Q: What does LAK give for MnAuK₂F₆ [Fm3̄m, #225]?
A: The density of states within about 0.2 eV of the Fermi level is 0.139 states/eV per atom, the spin polarisation near the Fermi level is 100 % and the largest spin moment on one atom is 3.952 μB.

Task: estimate the LDA result for WReS₂Se₂ [P6̄m2, #187].
Answer: density of states within about 0.2 eV of the Fermi level 0.536 states/eV per atom and largest spin moment on one atom 0.000 μB

Q: What does r2SCAN give for Pd₂ThH₂ [P6/mmm, #191]?
A: The density of states within about 0.2 eV of the Fermi level is 0.421 states/eV per atom.

Task: estimate the revPBE result for AgCo [P6̄m2, #187].
Answer: density of states within about 0.2 eV of the Fermi level 0.919 states/eV per atom, mean Fermi velocity 3.690 10⁵ m/s, spin polarisation near the Fermi level -68.11 % and largest spin moment on one atom 1.885 μB

Q: What does optB88-vdW give for Sn₂CuAu [P3̄m1, #164] (+3% strain along the [11̄00] axis, no transverse cell relaxation)?
A: The density of states within about 0.2 eV of the Fermi level is 0.328 states/eV per atom.

Task: estimate the PBE result for RuIr [P-6m2] (+1% biaxial strain in the (10-10) plane).
Answer: density of states within about 0.2 eV of the Fermi level 0.964 states/eV per atom, mean Fermi velocity 5.208 10⁵ m/s, energy relative to the unstrained cell 5.847 meV/atom and mean in-plane stress, positive in tension 6.603 GPa

Task: estimate the rev-vdW-DF2 result for TaWN2 [Pmm2].
Answer: density of states within about 0.2 eV of the Fermi level 0.397 states/eV per atom and mean Fermi velocity 5.098 10⁵ m/s

Q: What does PBEsol give for Ba2HfTe4 [I4/mmm] (remark: doubtful)?
A: The density of states within about 0.2 eV of the Fermi level is 0.099 states/eV per atom.

Task: estimate the LDA result for PbGe2C [P3m1] (at 2 GPa).
Answer: density of states within about 0.2 eV of the Fermi level 0.445 states/eV per atom and mean Fermi velocity 7.424 10⁵ m/s

Q: What does r2SCAN give for CuCo [P6̄m2, #187]?
A: The density of states within about 0.2 eV of the Fermi level is 0.530 states/eV per atom, the mean Fermi velocity is 5.274 10⁵ m/s, the spin polarisation near the Fermi level is -46.38 % and the largest spin moment on one atom is 1.834 μB.

Q: What does r2SCAN give for MoTaHfC₃ [P3m1, #156]?
A: The density of states within about 0.2 eV of the Fermi level is 0.388 states/eV per atom.

Task: estimate the PBE result for WZrN₂ [P6̄m2, #187].
Answer: density of states within about 0.2 eV of the Fermi level 0.389 states/eV per atom and mean Fermi velocity 6.139 10⁵ m/s

Task: estimate the r2SCAN result for Mn6O [P-31m] (+1% uniaxial strain along [0001]).
Answer: density of states within about 0.2 eV of the Fermi level 1.048 states/eV per atom, energy relative to the unstrained cell 0.990 meV/atom and uniaxial stress, positive in tension 3.115 GPa

Q: What does RPBE give for Ba2BiNbO6 [P4/mmm]?
A: The density of states within about 0.2 eV of the Fermi level is 0.113 states/eV per atom.

Task: estimate the optB88-vdW result for Nb₂HfN₃ [P3̄m1, #164] (at a pressure of 5 GPa).
Answer: density of states within about 0.2 eV of the Fermi level 0.427 states/eV per atom

Q: What does r2SCAN give for Si₂GeSn [P3m1, #156]?
A: The density of states within about 0.2 eV of the Fermi level is 0.065 states/eV per atom.

Task: estimate the rev-vdW-DF2 result for PdPt₃Ge₂Si₂ [Pm, #6] (+1.6% strain along the [100] axis, no transverse cell relaxation).
Answer: density of states within about 0.2 eV of the Fermi level 0.259 states/eV per atom

Q: What does r2SCAN give for bcc La (at a pressure of 1 GPa)?
A: The density of states within about 0.2 eV of the Fermi level is 2.710 states/eV per atom and the mean Fermi velocity is 3.020 10⁵ m/s.

Task: estimate the PBEsol result for Pd₂Si [P6₃/mmc, #194] (at a pressure of 6 GPa).
Answer: density of states within about 0.2 eV of the Fermi level 0.442 states/eV per atom

Task: estimate the rVV10 result for SnCdSe₂ [P4mm, #99] (remark: doubtful).
Answer: density of states within about 0.2 eV of the Fermi level 0.202 states/eV per atom

Q: What does PBEsol give for GaV₃Ta₃Ge [R3, #146] (+1.5% (101̄0) biaxial strain)?
A: The density of states within about 0.2 eV of the Fermi level is 1.461 states/eV per atom, the energy relative to the unstrained cell is 2.333 meV/atom and the mean in-plane stress, positive in tension is 2.021 GPa.

Q: What does rVV10 give for Sn₂Co₂Th [P4/nmm, #129] (ferromagnetic)?
A: The density of states within about 0.2 eV of the Fermi level is 0.889 states/eV per atom, the spin polarisation near the Fermi level is 3.71 % and the largest spin moment on one atom is 0.660 μB.

Q: What does MS2 give for Ge2InBiTe5 [P3m1]?
A: The density of states within about 0.2 eV of the Fermi level is 0.297 states/eV per atom.

Task: estimate the WC result for a two-dimensional (2D) nanosheet of FeMgClBr₃.
Answer: density of states within about 0.2 eV of the Fermi level 0.692 states/eV per atom, spin polarisation near the Fermi level -100 % and largest spin moment on one atom 3.539 μB

Task: estimate the optB86b-vdW result for Ni₂PdCoGe₄ [Pm, #6].
Answer: density of states within about 0.2 eV of the Fermi level 0.312 states/eV per atom

Task: estimate the LDA result for orthorhombic PtSi [Pnma] (-3.6% biaxial strain in the (001) plane).
Answer: density of states within about 0.2 eV of the Fermi level 0.273 states/eV per atom

Task: estimate the r2SCAN result for Sb₂Se₃ [Immm, #71].
Answer: density of states within about 0.2 eV of the Fermi level 0.549 states/eV per atom

Task: estimate the PBE result for HgCoPb₂O₄ [P4/mmm, #123].
Answer: density of states within about 0.2 eV of the Fermi level 0.508 states/eV per atom, spin polarisation near the Fermi level -51.42 % and largest spin moment on one atom 1.371 μB

Task: estimate the PBE+D3(BJ) result for ZrSSe [P6₃mc, #186] (cell parameters taken from MoSSe).
Answer: density of states within about 0.2 eV of the Fermi level 0.732 states/eV per atom

Q: What does r2SCAN+D3(BJ)+SOC give for Pt₆RhIr [P6̄m2, #187] (-1.2% (0001) biaxial strain)?
A: The density of states within about 0.2 eV of the Fermi level is 1.446 states/eV per atom.

Q: What does PBEsol give for CaF2-type NiSi₂?
A: The density of states within about 0.2 eV of the Fermi level is 0.298 states/eV per atom and the mean Fermi velocity is 6.648 10⁵ m/s.

Task: estimate the RPBE result for NbTaC₂ [P6̄m2, #187] (cell parameters taken from TaNbN₂).
Answer: density of states within about 0.2 eV of the Fermi level 0.771 states/eV per atom and mean Fermi velocity 3.732 10⁵ m/s